DFT results

We ran r2SCAN on tetragonal Hf3Mo2Ag in #123 and found that its electrons per atom (filled shells, Hf 5d) is 3.0, its band centre from the Fermi level (filled shells, Hf 5d) is -1.79 eV, its electrons per atom (filled shells, Mo 4d) is 5.4, its band centre from the Fermi level (filled shells, Mo 4d) is -1.56 eV, its electrons per atom (filled shells, Ag 4d) is 9.7 and its band centre from the Fermi level (filled shells, Ag 4d) is -5.53 eV. When C22H14Cl2O in Pc is calculated with r2SCAN+rVV10, the electrons per atom (filled shells, Cl 3p) is 5.1 and the band centre from the valence band top (filled shells, Cl 3p) is -3.79 eV. We ran r2SCAN on monoclinic Hf2IrGe in #11 and found that its elastic constant (C46) is -2.2 GPa. When tetragonal GaMoO4F in #129 is calculated with r2SCAN, the distance to the next valence band is 0.44 eV. When monoclinic Sr2GaSn2 in #12 is calculated with r2SCAN, the computed band gap is 0.0 eV. When monoclinic Na3YBi2Se6 in #12 is calculated with r2SCAN+rVV10, the formation energy is -1.2 eV per atom. When monoclinic KMnThSe4 in #11 is calculated with r2SCAN+rVV10, the quadrupole coupling size (Mn) is 44.5 MHz, the highest NQR line (Mn) is 12.0 MHz, the field gradient Vzz (Th) is 19.8 ×10²¹ V/m², the field gradient's asymmetry (Th) is 0.46, the quadrupole coupling size (Th) is 1489 MHz and the highest NQR line (Th) is 430 MHz. We ran r2SCAN on hexagonal Y2AgAuO4 in #187 and found that its computed band gap is 2.7 eV.